Calculated properties

harmonic transition-state theory on optB88-vdW//rev-vdW-DF2 run on the reaction MoH2(Cp)* → MoH(Cp)* + H* on Mo(110) (remark: the same calculation in rev-vdW-DF2 missed its lab check on barriers) finished: log₁₀ of the forward rate constant kf (s⁻¹) at 200 °C = 9.8, log₁₀ of the forward rate constant kf (s⁻¹) at 300 °C = 10.5, log₁₀ of the forward rate constant kf (s⁻¹) at 400 °C = 10.9, log10 of the reverse rate constant in s⁻¹ at 300 °C, per site at unit coverages = 9.7
harmonic transition-state theory on optB88-vdW//rev-vdW-DF2 run on reaction Ru(tmm)(CO)3* + O* → Ru(CO)3* + CH2C(CH2)CH2O* on Ru(0001) precovered with 5.0 O per nm², 1.59 nm² cell, tmm: trimethylenemethane (remark: the same calculation in rev-vdW-DF2 missed its lab check on clean surfaces' barriers; the barrier may be too low, as DFT didn't follow the whole path; DFT didn't follow the whole path; the saddle is mainly another motion than the bond's breaking; may be too fast, as any rise to the separated fragments isn't counted) finished: log10 of the forward rate coefficient in s⁻¹ per surface site at 200 °C, for unit coverages of the reactants = -3.0, log10 of the forward rate coefficient in s⁻¹ per surface site at 300 °C, for unit coverages of the reactants = -0.3, log10 of the forward rate coefficient in s⁻¹ per surface site at 400 °C, for unit coverages of the reactants = 1.5